First-principles data

Crystal, Space group, Case, Theory, DOS within ~0.4 eV of EF [states/eV per atom]
strontium copper oxide SrCuO2, Cmcm, "substitutional indium on the strontium site, substitution level 1/8", PBEsol, 0.229
titanium nitride Ti6N5, C2/m, "neutral missing nitrogen atom (site 1 of 3), 33-atom supercell", PBEsol, 0.420